Calculated properties

| compound | symmetry | system | functional | lithium vacancy migration energy for three-dimensional diffusion [eV] |
|---|---|---|---|---|
| hexagonal Li2O2 | - | ion: Li, by: vacancy, directions: 3 | r²SCAN (on a learned potential's structures, which DFT didn't relax again where its forces were small, with any size correction from that potential's own relaxations) | 0.40 |
| Li3CuO2 | Ibam | ion: Li, by: vacancy, directions: 3 | rev-vdW-DF2 (on a learned potential's structures, which DFT didn't relax again where its forces were small, with any size correction from that potential's own relaxations) | 0.44 |